DFT results

The etch step (*O)3Si(OSi(CH3)3) + HCl(g) → (*O)2SiCl(OSi(CH3)3) + *OH (HCl breaking the Si-O back bond) on noncrystalline SiO₂ with a mixed termination of Me3SiO (2.1 per nm²) and OH (2.1 per nm²) (Si site, reactant r(Si-O) = 1.59, 1.61, 1.65, 1.65 Å, rupture of the 1.65 Å bond, A_cell = 1.45 nm²) was studied in r2SCAN+rVV10 (remark: one patch of a glass that a learned potential made; one site of one small amorphous model), where its length of the newly formed Si–Cl bond in the product equals 2.04 Å and its length of the newly formed O–H bond in the product equals 0.96 Å.